DFT results

compound & space group & system & theory & remark & total spin moment per cell [Bohr magnetons] & largest on-site spin moment [Bohr magnetons] \\
\hline
In$_{3}$Ga$_{2}$P$_{3}$As$_{2}$ & Cm & neutral Ga vacancy (V$_{\mathrm{Ga}}$) (next to 3 As and 1 P), 30 atoms/cell & LDA & doubtful & 0.265 & 0.080 \\
ScInAlN$_{3}$ & P3m1 & neutral N vacancy (V$_{\mathrm{N}}$) (next to 3 In and 3 Sc), 24 atoms/cell & r2SCAN & - & 1 & 0.156 \\